Computed values

Crystal	Symmetry	Theory	Result
CoFeP<sub>2</sub>	Pmc2<sub>1</sub>, orthorhombic	r²SCAN	nearest-neighbour Fe–P distance 2.18 Å; nearest-neighbour Co–P distance 2.20 Å
In2GaF5	C2/c	r2SCAN+rVV10 shifted to the HSE06 gap	direct-transition absorption onset at α = 1 × 10⁴ cm⁻¹ 3.24 eV; computed blueshift of the absorption onset from the bandgap 0.33 eV; direct-transition absorption onset at α = 10 × 10⁴ cm⁻¹ 3.59 eV; α at 589 nm (direct transitions only) 0.00 per μm; η<sub>max</sub> of an ideal 0.5 μm thick solar cell (direct transitions only) 2.2 %
F<sub>6</sub>LiPbRb<sub>2</sub>	R-3m, rhombohedral	r²SCAN	F 2p PDOS per atom integrated over occupied states 5.7; centroid of the occupied F 2p PDOS (E<sub>VBM</sub> = 0) -3.02 eV
Ge<sub>4</sub>InLa<sub>2</sub>Pd<sub>3</sub>	P-4m2, tetragonal	r²SCAN	modulus of rigidity (G) 38.2 GPa; modulus of elasticity 102 GPa; Poisson's ratio σ 0.34; density 8.18 g cm⁻³; inverse volume compressibility 103 GPa; A^U 0.22
BiCu<sub>2</sub>S<sub>3</sub>	Fdd2, orthorhombic	r²SCAN	atomic volume 20.9 Å^3/atom
Pr4CuBr5	C2/m	r2SCAN+rVV10	Pr 5d partial density of states at the Fermi level per eV per Pr atom 0.87; Cu 3d partial density of states at the Fermi level per eV per Cu atom 0.14; Br 4p partial density of states at the Fermi level per eV per Br atom 0.034
NiO<sub>8</sub>S<sub>2</sub>Sn	C2/m, monoclinic	r2SCAN+U	single-crystal elastic constant C11 86.4 GPa; single-crystal elastic constant C12 44.2 GPa; single-crystal elastic constant C13 29.3 GPa; single-crystal elastic constant C22 168 GPa; single-crystal elastic constant C23 69.1 GPa; single-crystal elastic constant C33 111 GPa
CuPtSbSe<sub>3</sub>	P2<sub>1</sub>2<sub>1</sub>2<sub>1</sub>, orthorhombic	r²SCAN	mean Cu Bader volume 14.5 Å3; mean Pt Bader volume 21.5 Å3; mean Sb Bader volume 24.1 Å3; mean Se Bader volume 24.7 Å3